Sc3La (space group Fm-3m) by r²SCAN -> frequency of the lowest Γ-point optical mode (negative values denote imaginary frequencies) 105.5 1/cm
In₂BPAs₂ (space group I-4m2, #119) by PET-OMat-S+D3(BJ) (machine-learned potential) -> frequency of the lowest Γ-point optical mode (negative values denote imaginary frequencies) 47.71 1/cm